Calculated properties

r2SCAN + Boltzmann transport run on Pt2Al3 [P-3m1] (remark: this method missed its lab check) finished: electron mean free path in the a direction at 295 K, as the ρλ product over the electron-phonon resistivity = 28.6 nm, EMFP at 295 K, ∥ c (ρλ product / phonon-limited resistivity) = 31.2 nm, current-weighted average electronic mean free path in the a direction at 295 K = 30.3 nm, current-weighted electron mean free path along the c axis at 295 K = 33.2 nm